{"formula": "rhombohedral AuIrTe2", "sg": "R-3m", "xc": "HSE06", "mean atomic volume [Å³/atom]": 27.1}
{"formula": "tetragonal Sn3Si5", "sg": "I-42m", "xc": "PBEsol", "mean atomic volume [Å³/atom]": 25.0}